## Cr1 Se3 Tl1 Zn1 (P2₁/m)
r2SCAN meta-GGA results
Cr-site V_zz: 0.84 ×10²¹ V/m²
Cr quadrupolar asymmetry parameter η_Q: 0.81
magnitude of the Cr quadrupole coupling constant: 3.05 MHz
frequency of the uppermost Cr NQR line: 1.68 MHz

## ErPt (Pnma)
r2SCAN meta-GGA results
elastic modulus c44: 50.1 GPa
elastic modulus c55: 36.3 GPa
elastic modulus c66: 50.9 GPa

## In1 N2 Sc4 Si1 (P6̄m2)
r2SCAN meta-GGA results
ε_2 at 3 eV excluding the intraband (Drude) term: 11
ε_2 at 5 eV excluding the intraband (Drude) term: 8.2

## Cu5 Pd6 Sc1 (Cmmm)
r2SCAN meta-GGA results
free-carrier plasma frequency: 4.63 eV
rms electron group velocity at E_F: 6.94 ×10⁵ m/s
bulk resistivity × electron mean free path: 16.7 ×10⁻¹⁶ Ω m²
lowest free-carrier plasma energy: 4.16 eV
maximum Drude plasma frequency: 4.97 eV
resistivity–mean free path product along the best axis: 14.6 ×10⁻¹⁶ Ω m²

## Bi3 O7 Sb1 (P1̄)
r2SCAN meta-GGA results
rigidity modulus: 45.4 GPa
Young's modulus: 115 GPa
lateral contraction ratio ν: 0.27
crystallographic density D_x: 8.65 g/cm^3
K: 75.6 GPa
A^U: 1.5

## Nb3 Rh1 S6 (P6₃22)
HSE06 hybrid DFT results
computed VBM–CBM gap: 0.00 eV

## dehydrated K-natrolite (K₂Al₂Si₃O₁₀)
r2SCAN meta-GGA results
crystallographic density D_x: 2.51 g/cm^3

## Mn3 Si5 (P4̄n2)
r2SCAN meta-GGA results
average Bader charge of Mn: -0.13 e
average Bader charge of Si: 0.08 e

## K1 Rb1 Te2 (P6̄2m)
r²SCAN+rVV10 shifted to the HSE06 gap results
RI (long-wavelength limit): 2.09
high-frequency dielectric constant: 4.36
real refractive index (589 nm): 2.27
long-wavelength birefringence: 0.637
optical birefringence at 589 nm: 0.936
direct absorption onset at α = 1 μm⁻¹: 3.22 eV

## SrAu4Ga8Si (P4mm)
r2SCAN meta-GGA results
DOS at E_F with SOC: 0.30 per eV per atom

## Ga1 V2 Zn1 (P4/mmm)
r2SCAN meta-GGA results
mean V Bader volume: 12.1 Å³
mean Zn Bader volume: 15.1 Å³
mean Ga Bader volume: 16.9 Å³

## Ce1 Na1 O5 V1 (C2/c)
r2SCAN meta-GGA results
energy above the convex hull: 66 meV/atom
E_coh: 5.88 eV per atom
crystallographic density D_x: 3.96 g/cm^3